AgHfInS₃ (space group Cmcm, no. 63) | r2SCAN shifted to the HSE06 gap | refractive index at long wavelengths: 3.20 | electronic permittivity: 10.2 | refractive index at 589 nm: 3.56 | birefringence at long wavelengths: 0.533 | birefringence at 589 nm: 0.564 | onset of direct absorption at 1 per μm: 1.37 eV